Simulation summary

FeNi4Cd3 (P4/mmm, no. 123) (fixed FeNi4Zn3 cell) was studied in PBEsol, where its density of states within about 0.2 eV of the Fermi level equals 0.546 states/eV per atom, its spin polarisation near the Fermi level equals -29.84 % and its largest spin moment on one atom equals 2.377 μB.